Computed values

ZnInGa2As3Te [Pmn21, No. 31], (010) facet by band alignment (HSE06, as a correction to r2SCAN+rVV10) => HSE06 barrier height min(Φ_e, Φ_h) from TiO2 (rutile) -3.13 eV, HSE06 hole injection barrier from rutile TiO2 -3.13 eV, electron barrier height Φ_e from rutile-phase TiO2 at the lowest-energy face calculated with HSE06 0.73 eV